## amorphous phase of In-Ga-Zn-O with 1:1:4 cation stoichiometry, Zn atom (neighbours O at 1.92, 2.00 and 2.02 Å; H at 1.67 Å; nearest metal Zn at 2.86 Å; 1.67 Å from the defect) at interstitial H (charge -1; as H on metal; nearest metals Zn at 1.7 Å, In at 2.0 Å, Zn at 2.8 Å, In at 3.3 Å and Zn at 3.4 Å)
DFT (r2SCAN) results
remark: such values missed their lab check; a learned potential made the glass; usually not the lowest form at this charge
⁶⁷Zn NMR quadrupolar coupling parameter C_Q: 26.3 MHz
EFG asymmetry parameter η: 0.46

## divanadium nitride (V2N) [P-31m], interstitial oxygen (O_i) diffusion, in the slowest direction, along [001]
r2SCAN+rVV10 + harmonic transition-state theory on rescaled r2SCAN geometries and vibrations results
remark: not checked against measurements; one saddle of the network is mostly a move of host atoms, with an assumed prefactor
base-10 logarithm of the diffusivity D (m²/s) at 100 °C: -42.3
base-10 logarithm of the diffusivity D (m²/s) at 400 °C: -26.3
base-10 logarithm of the diffusivity D (m²/s) at 800 °C: -18.9
activation energy for diffusion from the Arrhenius slope at 400 °C: 2.65 eV
log10 of the diffusion pre-exponential factor D0 (m²/s) at 400 °C: -6.4